W3As4 in I4/mmm by HSE06 => formation energy 0.18 eV/atom
LuSc3O6 in R-3 by PBEsol => formation energy -3.55 eV/atom
MgCuSTe in P4/mmm by vdW-DF-cx (remark: doubtful: it includes the strain energy of another functional's geometry) => formation energy -0.57 eV/atom
Ag2CuAl2 in I4mm by r²SCAN => formation energy -0.04 eV/atom
YbPo in Fm-3m by HSE06 (remark: doubtful: it includes the strain energy of another functional's geometry) => formation energy -1.53 eV/atom
Ga2Al4N3As3 in Cm by r²SCAN => formation energy -0.61 eV/atom
CsRb3Gd4Te8 in R-3m by HSE06 => formation energy -1.59 eV/atom
IrCo5Ni4 in P3m1 by PBEsol => formation energy 0.05 eV/atom
MgNbCu2 in Fm-3m by PBEsol => formation energy 0.09 eV/atom
MoCo5Si4 in P4/mmm by MACE-MPA-0 (machine-learned potential) => formation energy -0.41 eV/atom
Fr2AgF6 in Fm-3m by PET-MAD-S 1.6 (machine-learned potential) => formation energy -2.06 eV/atom
Ba2MnSO6 in P4/mmm by r2SCAN+rVV10 (remark: not the ground state) => formation energy -2.08 eV/atom
HfWV2Si4 in Pmm2 by PBEsol => formation energy -0.32 eV/atom
In2WBr6 in Fm-3m by MACE-MPA-0 (machine-learned potential) => formation energy -0.73 eV/atom
PdNi2Si4 in R-3m by MACE-MPA-0 (machine-learned potential) => formation energy -0.43 eV/atom
NbNi7 in Fm-3m by MS-PBEl (remark: doubtful) => formation energy -0.06 eV/atom
ZrNb2Ti3Ge2Si in Amm2 by optB86b-vdW (remark: doubtful: it includes the strain energy of another functional's geometry) => formation energy -0.69 eV/atom
CaLaPd2Si4 in Amm2 by HSE06 => formation energy -0.81 eV/atom
CaPb4Te5 in I4/m by r²SCAN => formation energy -0.79 eV/atom
PbZn6Te7 in R3m by PBEsol => formation energy -0.33 eV/atom
CdSn4Se5 in I4/mmm by PBEsol => formation energy -0.44 eV/atom
W2ReS3Se3 in Cm by LDA (remark: doubtful: it includes the strain energy of another functional's geometry) => formation energy -0.63 eV/atom
CdHg3STe3 in Pmm2 by LAK (remark: doubtful: it includes the strain energy of another functional's geometry) => formation energy -0.18 eV/atom
Zr3GeP in Cmcm by LDA (remark: doubtful: it includes the strain energy of another functional's geometry) => formation energy -1.02 eV/atom
Co2Si in P63/mmc by PBEsol => formation energy -0.47 eV/atom [lab value: Co2Si (Pnma): formation enthalpy -27.6 kcal/mol, or -0.399 eV/atom (298 K, listed as formation energy)]
Sr2Cu2ZrSe5 in C2/m by PBEsol => formation energy -1.28 eV/atom
Mg2CuF8 in C2/m by r²SCAN => formation energy -2.58 eV/atom
Ti5In2N3 in R-3m by PBEsol => formation energy -1.37 eV/atom
YSc2In2N5 in C2/c by r²SCAN => formation energy -1.24 eV/atom
Sc2Bi2Sb2Te9 in Cm by PET-OMAD-S+D3(BJ) (machine-learned potential) => formation energy -0.50 eV/atom
LaNiBi in P63/mmc by rMS-RPBEl => formation energy -0.65 eV/atom
CaLaIr4As4 in P4/mmm by PET-MAD-S 1.6 (machine-learned potential) => formation energy -0.72 eV/atom